Calculated properties

According to r2SCAN meta-GGA, Ni8N (Fm-3m) has a free-carrier plasma energy without interband screening of 2.96 eV, a plasmonic quality factor −ε$_1$/ε$_2$ at 633 nm of 0.35, a percentage of solar radiation absorbed by an opaque slab of 35 %, a luminous transmittance of a 10 nm thick film of 24 % and a ⟨ε$_2$^inter⟩ (800–2500 nm) of 53. According to r2SCAN meta-GGA, BaIr2In9 (P6/mmm) has a bulk modulus of 69 GPa. According to r2SCAN meta-GGA, Nb$_4$MoFe (P4/mmm, no. 123) has a ⟨V$_{Bader}$⟩(Nb) of 16.4 Å^3, a ⟨V$_{Bader}$⟩(Mo) of 18.1 Å^3 and a ⟨V$_{Bader}$⟩(Fe) of 15.5 Å^3. At the r2SCAN meta-GGA level, Sm$_3$Ru$_2$Ge$_4$ (C2/m, no. 12) (remark: metallic, and in good metals electrons carry most of the heat) shows an electronic contribution to the thermal conductivity at 300 K (Wiedemann–Franz law) of 11 W/(m K), a B/G of 1.98, a longitudinal wave velocity of 4.55 km/s, a transverse acoustic velocity of 2.50 km/s, a mean sound speed of 2.79 km/s, a characteristic Debye temperature Θ of 303 K and a κ$_L$,min of 0.71 W/(m K). At the r2SCAN meta-GGA level, HfMo2 (I4/mmm) shows an imaginary dielectric function ε$_2$ (interband only) at 3 eV of 23 and an imaginary dielectric function ε$_2$ (interband only) at 5 eV of 15. According to r2SCAN meta-GGA, ScTaPd2Sn2 (Pmn21) has a B/G of 2.21, a longitudinal wave velocity of 4.78 km/s, a transverse acoustic velocity of 2.54 km/s, a mean sound speed of 2.84 km/s, a characteristic Debye temperature Θ of 308 K and a κ$_L$,min of 0.73 W/(m K). According to r2SCAN meta-GGA, PdTi$_4$S$_8$ (F$\bar{4}$3m, no. 216) has a 4d orbital population per Pd atom (occupied states) of 9.0, a centroid of the occupied Pd 4d PDOS (E$_F$ = 0) of -2.53 eV, a 3d orbital population per Ti atom (occupied states) of 2.6, a centroid of the occupied Ti 3d PDOS (E$_F$ = 0) of -3.35 eV, a 3p orbital population per S atom (occupied states) of 4.6 and a centroid of the occupied S 3p PDOS (E$_F$ = 0) of -3.57 eV. According to r2SCAN meta-GGA, Sc$_8$Ag$_2$In (C2/m, no. 12) has a second-order elastic constant C$_{11}$ of 99.2 GPa, a second-order elastic constant C$_{12}$ of 40.3 GPa, a second-order elastic constant C$_{13}$ of 52.4 GPa, a second-order elastic constant C$_{22}$ of 98.6 GPa, a second-order elastic constant C$_{23}$ of 48.5 GPa and a second-order elastic constant C$_{33}$ of 118 GPa. According to r2SCAN meta-GGA, Fe$_3$Pd$_{12}$Zn (P4/mmm, no. 123) has a g(E$_F$) of 0.62 per eV per atom. At the r2SCAN meta-GGA level, ZrCu$_9$In$_2$ (R$\bar{3}$m, no. 166) shows a free-carrier plasma energy without interband screening of 4.11 eV, a minimum Drude plasma frequency over polarization directions of 3.71 eV, a position of the lowest plasmon resonance of 12.79 eV, a plasmonic quality factor −ε$_1$/ε$_2$ at 633 nm of 0.59, a percentage of solar radiation absorbed by an opaque slab of 30 % and a luminous transmittance of a 10 nm thick film of 23 %. At the r2SCAN meta-GGA level, Mg$_2$Pd$_4$InSn (R$\bar{3}$m, no. 166) shows a bulk modulus of 124 GPa. At the HSE06 hybrid DFT level, PbIn$_2$CrF$_8$ (P$\bar{1}$, no. 2) shows a calculated band gap of 3.17 eV. At the r2SCAN+rVV10 level, C10H11NO8Zn (P21) shows an electron effective mass m* of 2.40 m_e. According to r2SCAN meta-GGA, Pd$_2$MoO$_6$ (P4$_2$/mnm, no. 136) has a highest spin moment in any atom-centred sphere of 0.36 μ_B. At the HSE06 hybrid DFT level, Rb$_2$KCdF$_5$ (Immm, no. 71) shows a calculated band gap of 6.01 eV. At the r2SCAN+rVV10 level, Y$_2$Ag$_3$ScTe$_6$ (C2/m, no. 12) shows a B/G of 4.42, a longitudinal wave velocity of 3.21 km/s, a transverse acoustic velocity of 1.34 km/s, a mean sound speed of 1.51 km/s, a characteristic Debye temperature Θ of 148 K and a κ$_L$,min of 0.36 W/(m K). At the r2SCAN+U level, Cs$_4$PuF$_{10}$ (C2/m, no. 12) shows a Pu magnetic moment of 2.78 μ_B. At the r2SCAN+rVV10 level, LaInS$_2$ (P6$_3$/mmc, no. 194) shows an energy above hull (E$_{hull}$) of 150 meV atom⁻¹, a cohesion energy of 4.87 eV per atom and a crystal density of 4.62 g/cm³. At the r2SCAN+rVV10 shifted to the HSE06 gap level, YAg$_3$Te$_3$ (R$\bar{3}$, no. 148) shows an ordinary index n$_o$ at 589 nm (E ⊥ c) of 3.68 and a n$_c$(589 nm) of 4.15. At the r2SCAN+U+rVV10 level, RbCoFe$_2$Br$_8$ (P1, no. 1) shows a nearest-neighbour bond length d(Fe–Br) of 2.33 Å, a nearest-neighbour bond length d(Co–Br) of 2.50 Å and a nearest-neighbour bond length d(Rb–Br) of 3.39 Å. At the r2SCAN with spin–orbit coupling level, Ba$_3$ZnSi$_2$ (P2$_1$/c, no. 14) shows a SOC-corrected r2SCAN band gap of 0.53 eV. At the r2SCAN+U+rVV10 level, Ti$_3$SIBr$_6$ (P3m1, no. 156) shows a ΔE$_f$ of -1.36 eV per atom. At the r2SCAN+U level, La$_2$NiSnO$_6$ (P2$_1$/c, no. 14) shows a net spin moment of 0.00 μB/atom. At the r2SCAN+rVV10 level, CaSiCl (R$\bar{3}$m, no. 166) shows a calculated band gap of 0.16 eV.